{"compound": "hexagonal SnAu₃", "space_group": "P6̄m2", "system": "at a pressure of 5 GPa", "method": "LDA", "lattice constant a [Å]": 2.969, "lattice constant c [Å]": 9.374, "density [g/cm³]": 16.47, "mean distance to the nearest neighbour [Å]": 2.872, "shortest distance from Sn to its first shell of neighbours [Å]": 2.967, "longest distance from Sn to its first shell of neighbours [Å]": 2.969}
{"compound": "orthorhombic TiCoCsF₇", "space_group": "Cmcm", "method": "PBE+U", "lattice constant a [Å]": 6.318, "lattice constant b [Å]": 12.46, "lattice constant c [Å]": 8.081}
{"compound": "Pb2FeCoO6", "space_group": "Fm-3m", "system": "at 8 GPa", "method": "LDA", "lattice constant a [Å]": 7.416, "density [g/cm³]": 10.18, "mean distance to the nearest neighbour [Å]": 2.007, "shortest distance from O to its first shell of neighbours [Å]": 1.853, "longest distance from O to its first shell of neighbours [Å]": 1.855, "change in volume [%]": -3.677}
{"compound": "ZnTiO3", "space_group": "Imma", "method": "GGA-PBEsol", "lattice constant a [Å]": 5.463, "lattice constant b [Å]": 7.395, "lattice constant c [Å]": 4.993, "density [g/cm³]": 5.309, "mean distance to the nearest neighbour [Å]": 1.932, "experimental value": "ZnTiO3 (R-3): density 5.16 g/cm³"}
{"compound": "CsCl-type ruthenium monosilicide", "method": "GGA-PBEsol", "lattice constant a [Å]": 2.910, "density [g/cm³]": 8.701, "mean distance to the nearest neighbour [Å]": 2.520, "shortest distance from Si to its first shell of neighbours [Å]": 2.520, "longest distance from Si to its first shell of neighbours [Å]": 2.520, "experimental value": "a = 2.9 Å (α, CsCl type), density 8.5 g/cm³ (β, B2)"}
{"compound": "monoclinic Sn₂MnPb₂O₈", "space_group": "P2₁/m", "method": "PBE+U", "lattice constant a [Å]": 7.409, "lattice constant b [Å]": 6.374, "lattice constant c [Å]": 9.060, "β of the conventional cell [°]": 108.5}
{"compound": "hexagonal ZnLiC₁₂", "space_group": "P6/mmm", "method": "GGA-PBEsol", "lattice constant a [Å]": 4.285, "lattice constant c [Å]": 10.31, "density [g/cm³]": 2.193, "mean distance to the nearest neighbour [Å]": 1.648}
{"compound": "tetragonal SnZrBa₂O₆", "space_group": "P4/mmm", "system": "biaxial ε∥ = -1.2%, (001) plane", "method": "GGA-PBE", "lattice constant a [Å]": 4.163, "lattice constant c [Å]": 8.416, "density [g/cm³]": 6.611, "mean distance to the nearest neighbour [Å]": 2.254, "shortest distance from Sn to its first shell of neighbours [Å]": 2.081, "longest distance from Sn to its first shell of neighbours [Å]": 2.086}
{"compound": "SmCo3P7", "space_group": "R-3c", "method": "GGA-PBE", "lattice constant a [Å]": 8.220, "lattice constant c [Å]": 17.40}
{"compound": "monoclinic CoFe₃B₄", "space_group": "Pm", "system": "ε_[001] = -1%, uniaxial", "method": "GGA-PBE", "lattice constant a [Å]": 3.979, "lattice constant b [Å]": 2.983, "lattice constant c [Å]": 5.315, "density [g/cm³]": 7.098, "mean distance to the nearest neighbour [Å]": 1.962, "shortest distance from B to its first shell of neighbours [Å]": 1.803}
{"compound": "BaAg2ZrTe4", "space_group": "Cmm2", "system": "-0.5% uniaxial strain along [010]", "method": "GGA-PBE", "lattice constant a [Å]": 8.803, "lattice constant b [Å]": 10.55, "lattice constant c [Å]": 6.097, "density [g/cm³]": 5.598, "mean distance to the nearest neighbour [Å]": 2.841, "shortest distance from Ba to its first shell of neighbours [Å]": 3.298}
{"compound": "monoclinic Cr₂Ti₃N₅", "space_group": "C2/m", "system": "biaxial ε∥ = -0.8%, (010) plane", "method": "GGA-PBEsol", "lattice constant a [Å]": 9.166, "lattice constant b [Å]": 4.183, "lattice constant c [Å]": 6.481, "density [g/cm³]": 5.967, "mean distance to the nearest neighbour [Å]": 2.033, "shortest distance from Ti to its first shell of neighbours [Å]": 2.029}
{"compound": "orthorhombic Mo₂ZrHfN₄", "space_group": "Pmm2", "system": "Pmm2 ordering, 46% unlike pairs", "method": "GGA-PBEsol", "lattice constant a [Å]": 2.978, "lattice constant b [Å]": 5.536, "lattice constant c [Å]": 5.157, "density [g/cm³]": 10.11, "mean distance to the nearest neighbour [Å]": 2.172}
{"compound": "monoclinic SnSi₃O₈", "space_group": "C2/m", "system": "biaxial ε∥ = +1%, (100) plane", "method": "r²SCAN", "lattice constant a [Å]": 8.478, "lattice constant b [Å]": 5.722, "lattice constant c [Å]": 4.390, "density [g/cm³]": 5.163, "mean distance to the nearest neighbour [Å]": 1.811, "shortest distance from Si to its first shell of neighbours [Å]": 1.768}
{"compound": "HfNb2MoN4", "space_group": "Cm", "system": "-1.5% uniaxial strain along [001]", "method": "GGA-PBE", "lattice constant a [Å]": 12.31, "lattice constant b [Å]": 3.002, "lattice constant c [Å]": 5.090, "density [g/cm³]": 10.02, "mean distance to the nearest neighbour [Å]": 2.182, "shortest distance from Mo to its first shell of neighbours [Å]": 2.160}
{"compound": "hexagonal Co₄NdB", "space_group": "P6/mmm", "method": "GGA-PBE", "lattice constant a [Å]": 5.101, "lattice constant c [Å]": 6.820, "experimental value": "a = 5.079, c = 6.879 Å"}
{"compound": "InTi₂C MAX phase", "system": "biaxial ε∥ = -1.5%, (112̄0) plane", "method": "GGA-PBEsol", "lattice constant a [Å]": 3.079, "lattice constant c [Å]": 13.82, "density [g/cm³]": 6.444, "mean distance to the nearest neighbour [Å]": 2.302, "shortest distance from C to its first shell of neighbours [Å]": 2.085, "longest distance from C to its first shell of neighbours [Å]": 2.106, "experimental value": "unstrained InTi2C (MAX phase, P63/mmc): a = 3.13, c = 14.06 Å; unstrained InTi2C (P63/mmc): density 6.2 g/cm³ (theoretical density from lattice parameters)"}
{"compound": "monoclinic GeSi₃O₈", "space_group": "P2/m", "method": "GGA-PBEsol", "lattice constant a [Å]": 4.248, "lattice constant b [Å]": 2.730, "lattice constant c [Å]": 8.520, "density [g/cm³]": 4.788, "mean distance to the nearest neighbour [Å]": 1.790, "β of the conventional cell [°]": 90.26}
{"compound": "In2Ga5As7", "space_group": "R3m", "system": "-1% biaxial strain in the (0001) plane", "method": "GGA-PBE", "lattice constant a [Å]": 4.116, "lattice constant c [Å]": 71.70, "density [g/cm³]": 5.223, "mean distance to the nearest neighbour [Å]": 2.506, "shortest distance from Ga to its first shell of neighbours [Å]": 2.479, "longest distance from Ga to its first shell of neighbours [Å]": 2.511}
{"compound": "hexagonal Co₁₂Eu₂Si₇", "space_group": "P6̄", "method": "PBE+U", "lattice constant a [Å]": 9.189, "lattice constant c [Å]": 3.698}
{"compound": "tetragonal Pt₂Co₃Fe₅", "space_group": "P4/mmm", "method": "GGA-PBEsol", "lattice constant a [Å]": 2.730, "lattice constant c [Å]": 16.04, "density [g/cm³]": 11.75, "mean distance to the nearest neighbour [Å]": 2.484, "shortest distance from Fe to its first shell of neighbours [Å]": 2.390, "longest distance from Fe to its first shell of neighbours [Å]": 2.922}
{"compound": "trigonal ScGe₂SbTe₅", "space_group": "P3m1", "method": "rev-vdW-DF2", "lattice constant a [Å]": 4.215, "lattice constant c [Å]": 17.06, "density [g/cm³]": 6.010, "mean distance to the nearest neighbour [Å]": 2.932, "shortest distance from Sb to its first shell of neighbours [Å]": 2.975, "longest distance from Sb to its first shell of neighbours [Å]": 3.261}
{"compound": "monoclinic SnTl₂Te₃", "space_group": "C2/m", "system": "biaxial ε∥ = +2.4%, (001) plane", "method": "rev-vdW-DF2", "lattice constant a [Å]": 24.95, "lattice constant b [Å]": 4.468, "lattice constant c [Å]": 7.897, "density [g/cm³]": 6.881, "mean distance to the nearest neighbour [Å]": 3.004, "shortest distance from Te to its first shell of neighbours [Å]": 2.764, "experimental value": "unstrained SnTl2Te3 (orthorhombic, Pnma): density 7.6 g/cm³ (calculated from lattice parameters, X-ray density)"}
{"compound": "Cu2S", "space_group": "Pn-3m", "method": "GGA-PBEsol", "lattice constant a [Å]": 4.872, "density [g/cm³]": 4.572, "mean distance to the nearest neighbour [Å]": 2.109, "experimental value": "Cu2S (chalcocite, P21/c): density 5.8 g/cm³"}